First-principles data

crystal	symmetry	system	functional	remark	result	lab value
Li2Ge2Se3	C2/m	-	DFT (PBEsol)	doubtful	harmonic mean of the directional hole effective masses 0.161 mₑ	-
C2H6Zn	P2_1/c	pressurized to 0.5 GPa	r²SCAN+D3(BJ)	doubtful	harmonic mean of the directional hole effective masses 2.038 mₑ	-
bismuth(III) sulfide	P31c	-	DFT (PBEsol)	-	harmonic mean of the directional hole effective masses 0.474 mₑ	-
CuCd2ScTe4	I-42m	-	r2SCAN meta-GGA	-	harmonic mean of the directional hole effective masses 2.182 mₑ; shear modulus (VRH average) 12.37 GPa; isotropic Young's modulus in the Voigt–Reuss–Hill (VRH) scheme 33.95 GPa; elastic constant C11 55.75 GPa; elastic constant C12 38.32 GPa	-
cubic barium zirconate	Pm-3m	-	DFT (PBEsol)	doubtful	harmonic mean of the directional hole effective masses 1.217 mₑ	-
C16Co3CrNO14	P2_1/m	pressurized to 4 GPa	r²SCAN+rVV10	-	harmonic mean of the directional hole effective masses 5.072 mₑ	-
Ba2TlNbO6	R-3	uniaxially strained by +1.6% along [0001]	DFT-LDA	doubtful	harmonic mean of the directional hole effective masses 0.692 mₑ	-
lithium cyanide	Pnma	-	GLLB-SC	doubtful	harmonic mean of the directional hole effective masses 5.529 mₑ	-
Sc2YAlN4	Cm	-	DFT (PBEsol)	doubtful: it relaxed to a cell whose proportions differ from the given one's by over 8%	harmonic mean of the directional hole effective masses 0.656 mₑ; total energy with respect to the P4mm-ordered phase -34.58 meV per atom	-
MgCdS2	P3m1	-1% biaxial strain in the (10-10) plane	GLLB-SC	-	harmonic mean of the directional hole effective masses 0.691 mₑ	-
C14H16N2Se6	P-1	pressurized to 4 GPa	MVS	-	harmonic mean of the directional hole effective masses 1.715 mₑ	-
Ga2AlP3	Cm	-	PBEsol+D3(BJ)	-	harmonic mean of the directional hole effective masses 0.304 mₑ	-
LaYAl2O6	Imm2	uniaxially strained by -1.6% along [100]	DFT (PBEsol)	doubtful	harmonic mean of the directional hole effective masses 0.982 mₑ	-
CClN	I4mm	at 3 GPa	vdW-DF3-opt1	-	harmonic mean of the directional hole effective masses 1.169 mₑ	-
chalcopyrite AgGaSe2	I-42d	+1.5% shear strain between [110] and [001]	DFT (PBEsol)	doubtful: the gap is so narrow that the bands may be inverted	harmonic mean of the directional hole effective masses 0.085 mₑ	-
Sc4In3N7	I4/mmm	-	r2SCAN meta-GGA	-	harmonic mean of the directional hole effective masses 0.505 mₑ	-
SiGeS4	P1	-	r2SCAN meta-GGA	doubtful	harmonic mean of the directional hole effective masses 1.232 mₑ	-
α-N	Pa-3	+0.75% shear strain between [001] and [110]	r²SCAN+D3(BJ)	doubtful	harmonic mean of the directional hole effective masses 8.208 mₑ	-
Mg2Zn3SSe4	R3m	(10-10)-plane biaxial strain: -3%	r2SCAN meta-GGA	-	harmonic mean of the directional hole effective masses 0.440 mₑ; E_strain 14.46 meV per atom; direction-averaged in-plane stress σip (positive for tension) -3.270 GPa	-
open-framework silicon (Si24)	-	uniaxially strained by +1.6% along [001]	DFT-LDA	-	harmonic mean of the directional hole effective masses 0.292 mₑ	unstrained Si (Fd-3m): hole mass 0.49 m_e (300 K)
Zn3AsCl3	Pm	-	revTPSS	-	harmonic mean of the directional hole effective masses 0.318 mₑ	-
ilmenite cadmium metastannate	-	uniaxial [1-100] strain of +2.4%, laterally clamped	r2SCAN meta-GGA	doubtful	harmonic mean of the directional hole effective masses 3.023 mₑ	-
CB4Cl6O	R3m	sheared by +1.5% between the [0001] and [11-20] axes	r2SCAN meta-GGA	doubtful	harmonic mean of the directional hole effective masses 4.372 mₑ	-
Cd3SnSi2O8	C2/m	-	r2SCAN meta-GGA	doubtful	harmonic mean of the directional hole effective masses 4.914 mₑ	-
C18H12P4	P-1	-	DFT-LDA	-	harmonic mean of the directional hole effective masses 1.750 mₑ	-
Ga2SiGeO6	P31m	at 6 GPa	mBEEF	-	harmonic mean of the directional hole effective masses 0.994 mₑ	-
LaPb2BiO6	R-3	-	DFT-LDA	doubtful	harmonic mean of the directional hole effective masses 3.653 mₑ	-
Sr2AsI	R-3m	-	r2SCAN meta-GGA	-	harmonic mean of the directional hole effective masses 0.727 mₑ; shear modulus (VRH average) 18.47 GPa; isotropic Young's modulus in the Voigt–Reuss–Hill (VRH) scheme 45.72 GPa; elastic constant C11 60.16 GPa; elastic constant C12 16.52 GPa	-
C3H3BrN2O3	P21/m	+0.5% biaxial strain in the (001) plane	rVV10	doubtful	harmonic mean of the directional hole effective masses 2.940 mₑ	-
Sr2In3GaO8	R-3m	-	HSE06 hybrid DFT	doubtful	harmonic mean of the directional hole effective masses 1.908 mₑ	-
Cu2CdHfSe2Te2	Fmm2	-	DFT (PBEsol)	doubtful	harmonic mean of the directional hole effective masses 0.527 mₑ	-
ZnTlN3O6	R3	-	mTASK	doubtful	harmonic mean of the directional hole effective masses 1.526 mₑ	-